Measurements on Ni3Sb (δ, Pmmn) find a formation enthalpy of -75.3 kJ/mol. With revPBE, we obtain for Ni3Sb (space group #194) (remark: doubtful: it includes the strain energy of another functional's geometry) an E_f of -0.08 eV/atom.